Calculated properties

At the r²SCAN level, hexagonal DyPdTl (P-62m) shows a real part of the relative permittivity at 633 nm of 4.0 and an ε″(633 nm) of 18.
According to r²SCAN, cubic HoIr (Pm-3m) has a real part of the relative permittivity at 633 nm of -9.9 and an ε″(633 nm) of 12.
According to r²SCAN, tetragonal Ti4Zr (I4/m) has a real part of the relative permittivity at 633 nm of -3.2 and an ε″(633 nm) of 19.
According to r²SCAN, tetragonal AlLi4MgPt2 (P-4m2) has a real part of the relative permittivity at 633 nm of -16 and an ε″(633 nm) of 11.
At the r²SCAN level, trigonal Ga2InPd2Sc (P-3m1) shows a real part of the relative permittivity at 633 nm of -9.3 and an ε″(633 nm) of 14.
According to r²SCAN, Cs4RbAu2H (C2/m) has a real part of the relative permittivity at 633 nm of 0.82 and an ε″(633 nm) of 1.7.
According to r²SCAN, cubic CrZn7 (Fm-3m) has a real part of the relative permittivity at 633 nm of -20 and an ε″(633 nm) of 32.
At the r²SCAN level, monoclinic Ni2Sr2Zn3 (C2/m) shows a real part of the relative permittivity at 633 nm of -5.2 and an ε″(633 nm) of 13.
According to r²SCAN, NbZnAl (Amm2) has a real part of the relative permittivity at 633 nm of 4.8 and an ε″(633 nm) of 25.
At the r²SCAN level, monoclinic Hf2N6Ti3Zr (C2/m) shows a real part of the relative permittivity at 633 nm of -11 and an ε″(633 nm) of 3.4.
According to r²SCAN, orthorhombic Ca7GeN2Sn2 (Cmmm) has a real part of the relative permittivity at 633 nm of 11 and an ε″(633 nm) of 10.
According to r2SCAN+rVV10, monoclinic Br8KRuTl2 (P2/m) has a real part of the relative permittivity at 633 nm of 3.6 and an ε″(633 nm) of 2.2.